First-principles data

PET-OMat-S (machine-learned potential) gives Nb₃VSi₂Sn₂ [P6̄m2] a cell volume per atom of 18.8 Å^3/atom.